DFT results

ZrCaSb2 (Cm) / hybrid DFT (HSE06) / N(E) within ~0.4 eV of EF: 0.230 states/eV per atom
KN3 (R-3m), +6.75% shear strain between [1-100] and [11-20] / r2SCAN+D3(BJ)-ATM / calculated minimum direct energy gap: 4.846 eV
AgPtW (P4/nmm), +2.4% biaxial strain in the (001) plane / DFT-PBEsol / lowest zone-centre optic mode frequency (negative when imaginary): 29.10 cm-1
Rh2SrAs2 (I4/mmm), +3.6% uniaxial strain along [001] / DFT-PBEsol / N(E) within ~0.2 eV of EF: 0.529 states/eV per atom / strain energy per atom: 3.654 meV/atom / stress along the uniaxial loading direction (positive for tension): 1.896 GPa
Li2O (P42/mnm), started as P42/mnm / WC (remark: doubtful: it includes the strain energy of another functional's geometry) / relative energy vs. the Fm-3m polymorph: 60.64 meV/atom
Ti3MoGa2 (P4/mmm) / DFT-PBEsol / lowest zone-centre optic mode frequency (negative when imaginary): 106.2 cm-1
GaInHf4C2 (P-6m2) / DFT (r2SCAN) / phonon-limited in-plane resistivity ρab at 300 K: 11.23 μΩ·cm / phonon-limited resistivity along the c axis at 300 K: 83.02 μΩ·cm / λ: 0.220 / mean free path of electrons at 300 K: 12.36 nm
IrHf2 (I4/mmm) / r2SCAN+D3(BJ)+SOC / N(E) within ~0.2 eV of EF: 0.502 states/eV per atom / average electron speed at the Fermi level: 4.353 10⁵ m/s
Pd2Y2O5 (P42/m) / DFT (r2SCAN) / average electron effective mass: 1.47 m₀
Zr4Sc (I4/m) / DFT-PBEsol / intrinsic resistivity at 300 K: 60.9 μΩ·cm
AlKRbF5 (Pmmm) / DFT (LDA) / calculated minimum direct energy gap: 6.594 eV
InP (P42/mnm) / hybrid DFT (HSE06) / calculated minimum direct energy gap: 1.508 eV [observed: InP (F-43m): band gap = 1.35 eV (300 K)]
H2InI2Br3 (P1) / DFT (LDA) (remark: doubtful: it includes the strain energy of another functional's geometry) / heat of formation: -0.66 eV atom⁻¹
LiHF2 (R-3m) / DFT (r2SCAN) (remark: doubtful: two programs disagree under PBEsol) / static k value: 10.7
Hf2S (P63/mmc), -0.75% biaxial strain in the (0001) plane / MACE-MPA-0 (machine-learned potential) / lowest zone-centre optic mode frequency (negative when imaginary): 59.20 cm-1
Au2Cs3I (Immm), -3% uniaxial strain along [001], other dimensions held / MN12-SX / calculated energy gap: 2.82 eV
Pd2Ta (Immm) / PET-OMat-S (machine-learned potential) (remark: without LO-TO splitting) / maximum zone-center phonon frequency (no LO-TO splitting): 198 cm-1
Au5Sc (P4/mmm) / vdW-DF (remark: doubtful: it relaxed to a cell whose proportions differ from the given one's by over 8%) / N(E) within ~0.2 eV of EF: 0.414 states/eV per atom
Ba2Ag2S2Se (C2/m), +1.5% biaxial strain in the (001) plane / DFT (r2SCAN) / lowest zone-centre optic mode frequency (negative when imaginary): 52.09 cm-1
Au3Ba (R-3m) / vdW-DF-cx / volume per atom: 25.3 Å³ per atom
Al3PdCa2 (R-3m) / DFT (LDA) / N(E) within ~0.2 eV of EF: 0.485 states/eV per atom
YPd5Ga (P4/mmm) / r2SCAN+rVV10 / N(E) within ~0.2 eV of EF: 0.316 states/eV per atom
GaPtLaN (P4/nmm) / DFT (r2SCAN) / phonon-limited in-plane resistivity ρab at 300 K: 26.47 μΩ·cm / phonon-limited resistivity along the c axis at 300 K: 51.28 μΩ·cm / λ: 0.633 / mean free path of electrons at 300 K: 6.664 nm
Li3Cl2At (Imm2) / DFT-PBEsol / calculated minimum direct energy gap: 3.230 eV